Simulation summary

- [InF3(OH)(H2O)2]⁻ dissolved in water, octahedral, singlet: B3LYP-D4/C-PCM with 12 explicit outer waters mean distance from indium to the coordinated fluorine atoms 2.140 angstrom, In–O(H) bond length (avg.) 2.095 angstrom, d_avg(In–OH₂) 2.221 angstrom, number of H-bonds donated by the solute to the outer waters 5, number of hydrogen bonds accepted from outer-sphere water molecules 7